DFT results

GFN1-xTB (tight binding) gives 3R-MoSSe (at 6 GPa) (remark: doubtful: it relaxed to a cell whose proportions differ from the given one's by over 8%) a lowest ω$_{opt}$(Γ) (< 0 if imaginary) of 183.2 cm⁻¹.

DFT-r2SCAN predicts that Pt$_{3}$Si$_{2}$ (platinum silicide) in P-3m1 (on the lattice of Ir3Si2) has a DOS within ~0.2 eV of E$_{F}$ of 0.524 states/eV per atom, a direction-averaged Drude plasma frequency of 7.175 eV, an unscreened plasma energy in the basal plane of 7.368 eV, an ω$_{p}$ ∥ c of 6.772 eV, an orientation-averaged ρλ product of 7.331 10⁻¹⁶ Ω m² and an ab-plane ρ × λ of 7.064 10⁻¹⁶ Ω m².

DFT-PBEsol predicts that Ge$_{3}$Si$_{6}$C in Cm has a ΔH$_{f}$ of 0.19 eV per atom.

MACE-MPA-0 (machine-learned potential) gives Sr3Sc2O5Se in P4/mmm a lowest ω$_{opt}$(Γ) (< 0 if imaginary) of -48.49 cm⁻¹.